formula & symmetry & functional & result \\
\hline
Co2NiAl4 & R-3m & r2SCAN & energy width ΔE of the hyperbolic window 0.00 eV; mean ε2 over 800–2500 nm (interband only, no Drude term) 34 \\
BiNi$_{2}$ScO$_{6}$ & R3 & r2SCAN+U & average Bader charge of Bi 2.56 e; average Bader charge of Ni 1.32 e; average Bader charge of Sc 2.13 e; average Bader charge of O -1.22 e \\
Sc2ZrPd4Si4 & Immm & r2SCAN & number of 3d electrons per scandium atom in filled states 1.9; Sc 3d-band center vs. E$_{F}$ (occupied states) -2.27 eV; number of 4d electrons per zirconium atom in filled states 3.1; Zr 4d-band center vs. E$_{F}$ (occupied states) -2.12 eV; number of 4d electrons per palladium atom in filled states 9.2; Pd 4d-band center vs. E$_{F}$ (occupied states) -4.10 eV \\
Fe2SbSe3 & Pm & r2SCAN & d ln μ/d ln V of the magnetic moment μ 1.31; bulk modulus B 50.5 GPa \\
LaSc$_{2}$ZrO & P4/mmm & r2SCAN & colour parameter L* 81; a* -1; b* value 2; C* value in CIELAB color space 3 \\
BaIrAl & Pnma & r2SCAN & formation enthalpy -0.5 eV atom⁻¹ \\
Li$_{3}$AgH$_{4}$ & Pmn2$_{1}$ & r2SCAN shifted to the HSE06 gap & n$_{a}$(589 nm) 2.09; real part of the refractive index for E ∥ b at 589 nm 2.10; n (E ∥ c, λ = 589 nm) 2.16 \\
Y$_{6}$C$_{2}$OS$_{3}$ & C2/m & r2SCAN & number of 4d electrons per yttrium atom in filled states 1.8; Y 4d-band center vs. E$_{F}$ (occupied states) -3.54 eV; number of 2p electrons per carbon atom in filled states 3.4; C 2p-band center vs. E$_{F}$ (occupied states) -2.36 eV; number of 2p electrons per oxygen atom in filled states 5.0; O 2p-band center vs. E$_{F}$ (occupied states) -5.63 eV \\